Calculated properties

rev-vdW-DF2 predicts that the reaction Ir(Me-amd)(CO)* → Ir(Me-amd)* + CO* on Ir(111) (Me-amd: N,N'-dimethylacetamidinate) has a stretched Ir-C bond length in the TS geometry (bond breaking) of 2.47 Å, an absolute value of the transition-state imaginary frequency, frozen slab of 141 cm-1, a q_ads(TS), net Bader charge of 0.12 e and a ZPE correction to the forward barrier of -0.05 eV.